Calculated properties

With HISS, we obtain for a silicon dangling bond back-bonded to three silicon atoms near the interface of HfSiO4 with Si(001) (0.6 Å into the Si from interface 1, the upper (001) face of Si against HfSiO4, total charge +1, reaction: Si-H + H on an anion → bare Si + H2) (remark: one path at one site in one model; the H2 is bound to the site; the same calculation in HSE06 missed its lab check) a reverse energy barrier of 0.22 eV.
Calculations on a Cl atom (bonded to Si; one of 4 alike) of intact adsorbed Si2Cl6 on bare AlN(10-10) (coverage 1.08 per nm²) with r2SCAN on r2SCAN+rVV10 geometries (remark: at best metastable, as a reacted form is lower) yield a Cl Bader charge (ground state) of -0.72 e, a q_Bader(Cl) with the core hole (hole charge included) of 0.02 e, a Bader electrons gained by the adsorbate upon core-hole creation (overestimates the charge transfer) of 0.24 and a range of initial-state Cl 2p3/2 core-level shifts among like atoms (max − min) of 0.26 eV.
With r2SCAN meta-GGA, we obtain for a Ga atom (bonded to 4 O; 2.83 Å from the defect) at interstitial H (charge +1; as a hydroxyl; nearest metals Ga at 2.2 Å, Ga at 2.4 Å, Ga at 2.7 Å, Ga at 2.7 Å and Ga at 2.8 Å) in a-In-Ga-O (cation ratio In:Ga = 1:2) (remark: such values missed their lab check; a learned potential made the glass; includes a lasting rearrangement of the glass) a C_Q(⁷¹Ga) of 19.5 MHz and an EFG asymmetry parameter η of 0.33.
With r2SCAN meta-GGA, we obtain for an In atom (bonded to 5 O; 3.42 Å from the defect) at an O vacancy (charge 0; the missing O was bonded to 4 In; nearest metals In at 1.7 Å, In at 2.0 Å, In at 2.3 Å, In at 2.7 Å and In at 3.4 Å) in a-In2O3 (remark: not checked against measurements; a learned potential made the glass; with the core hole its sign may differ) an initial-state In 1s core-level binding energy shift relative to the In average in the defect-free film of 0.37 eV and an initial-state chemical shift of the In 1s XPS binding energy from the same atom's defect-free value of 0.10 eV.
Calculations on a C atom (in C5H12CuNO; bonded to 2 H, N and C) of the adsorbed product of the step O-H* + Cu(dmap)2 → O-Cu(dmap)* + Hdmap (dmap = 1-dimethylamino-2-propoxo) on α-cristobalite SiO2(101) with 4.9 single silanols per nm² (coverage 0.61 per nm²) with HSE06 ΔSCF on r2SCAN+rVV10 geometries (remark: its lab check passed, but had no case like this; the product may have lower forms) yield a BE(C 1s) relative to E_vac of the surface prior to adsorption (single-line experimental calibration) of 291.97 eV.
With ωB97M-V/SMD//B3LYP-D4, we obtain for Si(CH2Cl)(CH3)2-OSiH3 (cluster model of a silylated oxide or low-k film) undergoing Si-O bond cleavage by H3PO4 in water (3 more waters included explicitly, 1 mol dm⁻³ etchant, proceeds directly with no adduct) (remark: this method missed its lab check) a relative electronic energy of the pre-reactive complex (separated reactants set to zero) of -28.9 kJ/mol, an electronic energy of the transition state relative to the separated reactants (Si-O forms, Si-O breaks and 3 H transfers) of 39.6 kJ/mol and a relative electronic energy of the product complex (separated reactants set to zero) of -41.6 kJ/mol.
With ωB97X-D3(BJ), we obtain for the transition state of the gas-phase protolysis WH2Cp2 + CH3C(O)OH → WH2(CH3C(O)O)Cp + CpH (singlet pathway) a forming H–C bond length of 1.13 Å and a Mayer bond order of the forming H-C bond of 0.83.
Calculations on NH3-assisted hydrolysis of the Si–N bond in the SiCN cluster model Si(CH3)2(NH2)-NHSiH3 in aqueous solution (plus 3 explicit H2O, etchant conc. 1 M, proceeding associatively) with r2SCAN-D4/SMD//B3LYP-D4 (remark: this method missed its lab check; the change with temperature is unreliable; ωB97M-V's Si-N barriers are far below those from measured etch rates) yield a common logarithm of the transition-state theory (TST) rate per bond per second in 1 molar etchant at 80 °C of -0.5.
Calculations on a shorted capacitor of wurtzite AlN (0001) on Pt(111) and under Ti-ended TiN(111) (8 cation planes thick, fcc Pt and rock-salt TiN strained to fit the film, abrupt single-domain model, polarized away from the top interface, planes counted from the interface that the polarization points away from) with r2SCAN+rVV10 (remark: not checked against measurements) yield a mean cation Bader charge q_Bader in cation plane 1 of 2.39 e, a mean cation Bader charge q_Bader in cation plane 2 of 2.40 e, a mean cation Bader charge q_Bader in cation plane 3 of 2.40 e, a mean cation Bader charge q_Bader in cation plane 4 of 2.40 e, a mean cation Bader charge q_Bader in cation plane 5 of 2.40 e and a mean cation Bader charge q_Bader in cation plane 6 of 2.40 e.
With HISS, we obtain for O interstitial near the HfO2–Si(001) interface (7.1 Å into the amorphous HfO2 from interface 2, the lower (001) face of Si against HfO2, bonded to 2 Hf + 1 O at charge 0, bonded to 3 Hf at charge -2, Fermi level at the VBM of Si, against O2 molecules) (remark: one site in one model; includes a wider rearrangement of the stack; not converged with the cell's size; its depth differs with its charge; not checked against measurements) a defect formation energy in charge state -2 of -0.99 eV.
With HSE06 on r2SCAN geometries, we obtain for an O atom (bonded to 2 In and 1 Ga; 2.91 Å from the defect) at interstitial H (charge -1; as H on metal; nearest metals In at 1.8 Å, In at 2.3 Å, Ga at 2.5 Å, In at 3.2 Å and Ga at 3.5 Å) in a-In-Ga-O (cation ratio In:Ga = 2:1) (remark: such values missed their lab check; a learned potential made the glass; usually not the lowest form at this charge; the sign means little, as η is near 1) a nuclear quadrupole coupling constant C_Q of ¹⁷O of -6.32 MHz.
Calculations on the aqueous reaction of H3PO4 with Hf(OH)3-NHHf(OH)3 (a model cluster for the oxidised surface of hafnium nitride) that breaks the Hf–N bond (plus 3 explicit H2O, etchant conc. 1 M, route beginning with attachment of the incoming group to the metal) with PBE0-D3(BJ)/SMD//B3LYP-D4 (remark: this method missed its lab check; another path, with a much lower barrier, may be taken instead; rough, as its top isn't a saddle; the metal has fewer neighbors than in many solids, so may react far more easily than its film; the metal may hold too few waters; ωB97M-V's barriers on metals are below measured ones; forms with a further bridge, which can be much lower, were left out) yield an activation free energy at 25 °C (largest rise from the reactants or any earlier minimum) of 58.0 kJ/mol and a common logarithm of the transition-state theory (TST) rate per bond per second in 1 molar etchant at 25 °C of 2.6.
With r2SCAN meta-GGA, we obtain for interstitial iron (Fe_i) in zincite (ZnO) (charge state +2, 4 unpaired electrons) a distance between Fe and its nearest O neighbour of 1.87 Å, a k_stretch(Fe–O) for the nearest O of 12.9 eV/Å², a d(Fe–O) for the 2nd–3rd nearest O atoms of 2.22 Å, a radial force constant kr between Fe and each of the 2nd to 3rd closest neighbouring O atoms of 1.2 eV/Å², an interatomic distance r between Fe and its 4th–5th closest O atoms of 2.23 Å and a Fe–O stretching force constant for the 4th to 5th nearest O atoms of 1.6 eV/Å².
With r2SCAN+rVV10//rev-vdW-DF2, we obtain for AlH2(N(CH3)3) adsorbed on Al/Cu-terminated θ-CuAl2(101) (remark: the same calculation in rev-vdW-DF2 missed its lab check) a formation energy taking Al(s), CH4(g), NH3(g) and H2(g) as the reference states of 1.52 eV.
With r2SCAN+rVV10, we obtain for an F atom (in C5HF6O2; bonded to C, and to Hf of the surface) of reacted hexafluoroacetylacetone (enol) (split into C5HF6O2 (on Hf) and H (on O)) on fluorinated monoclinic HfO2(001) with 7.6 × 10¹⁴ bridging F atoms/cm² (0.95 nm⁻² coverage) (remark: one of several forms of this termination; the surface is metastable, as it has a lower form; other products may be lower) a r(F-C) of 1.39 Å, an adsorbate–surface F–Hf bond length of 2.48 Å and a height h above the top non-H atom of the adsorbate-free slab of 1.1 Å.
Calculations on the reaction Nb(Cp)* → Nb(cyclo[CCHCHCHCH])* + H* on Si-terminated NbSi2(10-12) precovered with 15.6 Si per nm² (A = 1.53 nm²) with RPBE//rev-vdW-DF2 (remark: the layer has a lower arrangement that the search missed; the saddle has no imaginary mode on a rigid slab; the surface itself rearranges; counts from the reactant's rearranged layer; the layer is metastable; the barrier may be too low, as DFT didn't follow the whole path; the saddle is mainly another motion than the bond's breaking) yield a difference in gas-referenced transition-state energy between the covered and clean surfaces (covered − clean) of 0.57 eV.
Calculations on the reaction I* + H* → HI(g) (recombinative desorption) at two bonded surface atoms (Ge-I and Ge-H) on otherwise H-covered Ge(110) (1.36 nm² cell) with HSE06-D3(BJ)//r2SCAN+rVV10 with a ωB97M-V cluster correction (remark: r2SCAN+rVV10 missed its lab check on barriers) yield an activation energy barrier (Ea) of 2.12 eV, an Ea,rev (from adsorbed products) of 0.09 eV and an effective energy barrier including the desorption step (largest climb from any state to any later state) of 2.52 eV.
Calculations on the reaction AlMe2(OiPr) → AlMe(OiPr)* + Me* (dissociative adsorption) on bare Pt(111) surface (surface supercell of 1.07 nm²) with RPBE//r2SCAN+rVV10 (remark: r2SCAN+rVV10 missed its lab check on barriers; a higher saddle may lie on the way; a lower path may exist; its electronic state is in doubt; the saddle covers only a later part of the step) yield an Ea (relative to an intermediate) of 0.00 eV and a relative energy of the transition state (zero = separated reactants) of -0.66 eV.
Calculations on an O atom (in OH; bonded to H, and to 3 Ti of the surface) of the adsorbed product of the step H2O → OH* + H* (H2O dissociates at a bond to H) on pristine Ti(0001) (0.84 nm⁻² coverage) with r2SCAN ΔSCF on r2SCAN+rVV10 geometries (remark: its lab check passed, but had no case like this; the product may have lower forms) yield an O 1s core-level binding energy (CLBE, Fermi-level reference, aligned to one measured peak) of 532.83 eV.
Calculations on substitutional beryllium on the yttrium site (Be_Y) in trigonal YOF with r2SCAN meta-GGA yield a Q_Bader(Be), q = +3 of 1.78 e, a Q_Bader(Be), q = +1 of 1.77 e and a Q_Bader(Be), q = -1 of 1.76 e.
Calculations on C on O's site next to La on Hf's site in HfZrO4 (space group Pc) (polar orthorhombic phase, Hf and Zr in alternate (001) planes, charge 0, spin 1/2, on the O site with 2 Hf and 2 Zr at a mean 2.19 Å, about C1 symmetry, nucleus: O with 2 Hf at 2.02 to 2.23 Å and 1 Zr at 2.14 Å, 2.83 Å from the atom with the most spin) with HSE06 hybrid DFT (remark: this charge is never the stable one) yield a ¹⁷O principal hyperfine coupling constant (smallest in magnitude) of -3.48 MHz, a ¹⁷O HFC principal value Aii (second largest in magnitude) of -3.67 MHz, a ¹⁷O HFC principal value Aii (greatest in magnitude) of -13.9 MHz and a core spin-polarisation contribution to A_iso(¹⁷O) of 2.60 MHz.
With PBEsol on HSE06 geometries, we obtain for the arsenic-hydrogen pair (As_N–H_i) in wurtzite GaN (charge 0, spin 1/2, about Cs symmetry, nucleus: Ga with 1 H at 1.82 Å and 3 N at 1.96 to 1.97 Å, with the most spin) (remark: this charge is never the stable one) a ⁶⁹Ga quadrupole coupling constant of 26.2 MHz and a net unpaired spin inside the atomic Voronoi polyhedron of 0.200 electrons.
With rev-vdW-DF2, we obtain for a subsurface F interstitial in CoSi2(110) (Co/Si termination) (4 F* per cell, areal density 4.9 nm⁻², weakest-binding one moved to its minimum-energy site 2.15–4.3 Å under the surface, other F* staying adsorbed) (remark: metastable, as a structure with another adatom moved lies lower) a largest atomic displacement in the host lattice caused by all the cell's fluorine atoms together of 1.17 Å and a lattice distortion energy of the host per cell, induced by all F atoms together of 3.49 eV.
With PBE0-D3(BJ)/SMD//B3LYP-D4 with 12 explicit outer waters, we obtain for the aqueous half-reaction [Ir(NH3)4(H2O)2]⁴⁺ + e⁻ ⇌ [Ir(NH3)4(H2O)2]³⁺ (remark: the method's mean absolute error on like measurements is 0.19 V; a structure keeps a stray imaginary mode; a species often fell apart among outer waters) an E° vs SHE of 1.98 V.
Calculations on a Ga atom (bonded to 5 O; to 4 O without the defect; 2.68 Å from the defect) at interstitial H (charge -1; as a hydroxyl; nearest metals Zn at 2.5 Å, Zn at 2.6 Å, Ga at 2.7 Å, Zn at 2.7 Å and Ga at 2.7 Å) in a-Ga-Zn-O (cation ratio Ga:Zn = 1:2) with HSE06 on r2SCAN geometries (remark: such values missed their lab check; a learned potential made the glass; metals trap two of the electrons, and in HSE06 such forms are almost never as stable as charge +1; includes a lasting rearrangement of the glass) yield a C_Q(⁷¹Ga) of 11.2 MHz.
Calculations on the recoil ejection of AlF from the surface of α-Al2O3(0001) originally bare, then O → 2 F substitution at 7.3 per nm² (kick along the outward surface normal applied to AlF as a unit, 1 Al-O and 2 Al-F surface bonds, Al 0.88 Å beneath the topmost atom, 1.37 nm² supercell, T = 0 K) with r2SCAN molecular dynamics (remark: not checked against measurements; the threshold for a recoil of one of its atoms alone could be quite different) yield a threshold recoil energy at which the Al leaves as AlF3 of 8.30 eV.
Calculations on one B atom captured by the O monovacancy in IrO2 (space group #136) (B neighboring 3 O, matrix Ir moved off the regular sites, counting the energy to form the vacancy, B2H6 as B source and H2 as by-product, removed O sent to its elemental reservoir) with RPBE on rescaled r2SCAN geometries (remark: not checked against measurements) yield a solution energy without ZPE correction of 2.11 eV and a ΔE_sol (with r2SCAN ZPE correction) of 1.81 eV.
With PBEsol ΔSCF on r2SCAN geometries, we obtain for the oxygen-silicon pair (O_As–Si_Al) in zincblende AlAs (charge 0, atom: Si with 3 As at 2.44 Å, part of the defect) (remark: such values missed their lab check; one k-point can split like atoms by about 0.3 eV; the frozen core may make Si's shifts 10 to 20% too large) a Si 2p core-level shift with respect to Si_Al in the +1 charge state of -1.44 eV.
With PBEsol on rescaled r2SCAN geometries, we obtain for Br trapped at a vacancy of Rh in RhAl (space group Pm-3m) (Br next to 8 Al and 6 Rh) (remark: not checked against measurements; the small cell strains the interstitial, raising its energy) a ZPE-uncorrected E_bind(Br_i–vacancy) with attraction taken as positive of 5.32 eV and a zero-point-corrected vacancy binding energy E_bind of interstitial Br (ZPE from r2SCAN, positive when binding is favorable) of 5.35 eV.
Calculations on the oxygen-vacancy–hydrogen complex near the interface of a-SiO2-capped β-Ga2O3(-201) (distance into β-Ga2O3 from interface 1: 1.0 Å) with TASK (remark: one site in one model; shallow levels aren't counted; the passivant doesn't stay bonded at the defect; its depth differs with its charge) yield a stable charge with the Fermi level at the VBM of β-Ga2O3 of 3 e and a stable charge with the Fermi level at the CBM of β-Ga2O3 of 1 e.
With B3LYP-D4/C-PCM, we obtain for the third intermediate in the aqueous oxidation of the Ge-Si bond of GeH(OH)2-SiH3 (a cluster model of SiGe) by H2O2 with HF (3 further explicit waters, etchant at 1 mol/L, its parts already together, multistep oxidation; at this point: with the bond broken and nothing in its place) a distance between the central Ge and the leaving Si of 5.971 Å.
Calculations on gaseous AsH(NEt2)2 (name: bis(diethylamino)arsine) with binary-encounter-Bethe (BEB) theory on Hartree-Fock orbitals with an ωB97M-V threshold (remark: not checked against measurements) yield an E(σ_max) for electron-impact ionization of 74 eV.